monoclinic ZrSeTe (Cm) by LDA => near-Fermi-level density of states (DOS, window half-width ≈ 0.4 eV) 0.272 states/eV per atom
MnCr3Al4B4 (Cm) by HSE06 => near-Fermi-level density of states (DOS, window half-width ≈ 0.4 eV) 0.383 states/eV per atom, E_mix (ref. MnAlB and CrAlB, both Cmmm) 7.995 meV atom⁻¹
GdIr2 (Fd-3m), Hf substituting for Gd, 1 in 8 by HSE06 => near-Fermi-level density of states (DOS, window half-width ≈ 0.4 eV) 0.537 states/eV per atom, spin polarisation of the electronic states near the Fermi level 8.02 %, net spin magnetic moment per cell 49.56 μ_B, max. atomic spin moment m_s 7.162 μ_B
tetragonal Nb3Au2 (I4/mmm), point defect Lu(Nb) (next to 5 Au and 9 Nb), 1 in 15 by r²SCAN+SOC => near-Fermi-level density of states (DOS, window half-width ≈ 0.4 eV) 0.661 states/eV per atom
tetragonal Mg2Zr2Ti (I4/mmm), neutral point defect V(Mg), 65-atom cell by LDA => near-Fermi-level density of states (DOS, window half-width ≈ 0.4 eV) 0.774 states/eV per atom
Zr6AuGa (Pm-3), neutral Ga vacancy, 32-atom cell by r²SCAN+D3(BJ)-ATM => near-Fermi-level density of states (DOS, window half-width ≈ 0.4 eV) 0.953 states/eV per atom
tetragonal TiMnAl2 (P4/mmm), point defect Re(Mn), 1 in 8 by r²SCAN => near-Fermi-level density of states (DOS, window half-width ≈ 0.4 eV) 0.635 states/eV per atom, spin polarisation of the electronic states near the Fermi level -22.80 %, net spin magnetic moment per cell 23.48 μ_B, max. atomic spin moment m_s 3.277 μ_B
orthorhombic HfW2TiO8 (Cmm2), point defect H(O) (site 1 of 4), 6.25% H by BLYP => near-Fermi-level density of states (DOS, window half-width ≈ 0.4 eV) 0.383 states/eV per atom
tetragonal Mg4ScSe5 (I4/mmm), point defect Ca(Mg) (site 2 of 2), 1 in 20 by r²SCAN => near-Fermi-level density of states (DOS, window half-width ≈ 0.4 eV) 0.216 states/eV per atom
tetragonal SrCaIr2Si2 (P4mm), neutral point defect V(Si) (site 1 of 2), 24-atom cell by vdW-DF-cx => near-Fermi-level density of states (DOS, window half-width ≈ 0.4 eV) 0.513 states/eV per atom
tetragonal MoRu2Ni (P4/mmm), point defect Al(Ni), 1 in 8 by GAM => near-Fermi-level density of states (DOS, window half-width ≈ 0.4 eV) 0.936 states/eV per atom
hexagonal CrP (chromium monophosphide) (P-6m2), point defect S(P), 25% S by vdW-DF-cx => near-Fermi-level density of states (DOS, window half-width ≈ 0.4 eV) 0.592 states/eV per atom
trigonal ZrMo2SiC4 (P3m1), point defect In(Zr), 1 in 4 by r²SCAN => near-Fermi-level density of states (DOS, window half-width ≈ 0.4 eV) 0.381 states/eV per atom
orthorhombic Ca2Ag4Zn3Al (C222) by r²SCAN+SOC (remark: doubtful) => near-Fermi-level density of states (DOS, window half-width ≈ 0.4 eV) 0.398 states/eV per atom
monoclinic Pt2AuZn6 (C2/m), point defect Ag(Zn) (next to 3 Au, 4 Pt and 5 Zn), 1 in 24 by PBEsol => near-Fermi-level density of states (DOS, window half-width ≈ 0.4 eV) 0.265 states/eV per atom
cubic BaFe4Sb12 (Im-3) by MGGAC => near-Fermi-level density of states (DOS, window half-width ≈ 0.4 eV) 0.338 states/eV per atom, spin polarisation of the electronic states near the Fermi level -90.93 %, max. atomic spin moment m_s 0.793 μ_B